transition-state theory on rev-vdW-DF2//r2SCAN+rVV10 gives the reaction HfCl4 → HfCl3* + Cl* at a full inhibitor layer of 1-hexene (bound by BuCHCH2 → C6H11* + ½ H2; 4.4 per nm²), less one molecule per cell, on bare Ru(0001) (1.57 nm² cell, gas at 10 Pa) (remark: not checked against measurements; from a constrained structure, not a true saddle; the inhibitors move aside, over an unknown barrier; the top may be a constrained point on the way into the layer; with estimated vibrations) a Arrhenius activation energy of the reaction from the adsorbed state (250 °C) of 0.66 eV, a log10 of the rate constant of the reaction from the adsorbed state in s⁻¹ (250 °C) of 6.0, a log10 of the reverse rate constant in s⁻¹ (250 °C) of 3.3 and a log10 of the forward rate per site in s⁻¹, ignoring the reverse reaction (250 °C) of -1.7.
transition-state theory on optB88-vdW//r2SCAN+rVV10 predicts that the reaction O-H* + Mo(PhEt)2 → O-Mo(PhEt)(PhEt·H)* (Mo(PhEt)2 = bis(ethylbenzene)molybdenum) on β-Si3N4(0001) with mixed OH/NH termination (6.0 and 6.0 groups per nm², respectively) (at a gas pressure of 10 Pa, in a 1.50 nm² simulation cell) (remark: r2SCAN+rVV10 missed its lab check on sticking probabilities; a lower path may exist; the slab has a lower form) has a Arrhenius activation energy of the reaction from the adsorbed state (250 °C) of 1.39 eV, a log10 of the rate constant of the reaction from the adsorbed state in s⁻¹ (250 °C) of -0.6, a log10 of the reverse rate constant in s⁻¹ (250 °C) of 5.4 and a log10 of the forward rate per site in s⁻¹, ignoring the reverse reaction (250 °C) of -5.2.